formula; symmetry; theory; estimated photon energy of the 5d–4f luminescence of divalent europium [eV]
strontium hexafluorosilicate; R-3; an estimate of Eu²⁺'s light (r2SCAN+U ΔSCF and a learned potential's force constants, scaled to measurement); 3.43
potassium calcium phosphide (KCaP); P4/nmm; an estimate of Eu²⁺'s light (r2SCAN+U ΔSCF and a learned potential's force constants, scaled to measurement); 1.57
colquiriite-type LiSAF; -; an estimate of Eu²⁺'s light (r2SCAN+U ΔSCF and a learned potential's force constants, scaled to measurement); 3.25
Sr3PO4N; Fmm2; an estimate of Eu²⁺'s light (r2SCAN+U ΔSCF and a learned potential's force constants, scaled to measurement); 1.99
NaBaThF7; P21/m; an estimate of Eu²⁺'s light (r2SCAN+U ΔSCF and a learned potential's force constants, scaled to measurement); 3.09
strontium hydride bromide; P4/nmm; an estimate of Eu²⁺'s light (r2SCAN+U ΔSCF and a learned potential's force constants, scaled to measurement); 2.14
strontium thioaluminate; Cccm; an estimate of Eu²⁺'s light (r2SCAN+U ΔSCF and a learned potential's force constants, scaled to measurement); 2.70